Computed values

RPBE on rescaled PBEsol geometries gives the loosely packed step along the [112̄] direction on the (111) facet of nickel disilicide (fluorite (C1) lattice, unreconstructed, monolayer-high step) (remark: the same calculation in r2SCAN+rVV10 missed its lab check; not converged with the slab's thickness or the k-mesh) a step energy per unit length relative to that of the close-packed B step (triangular microfacet), as a ratio of 1.76.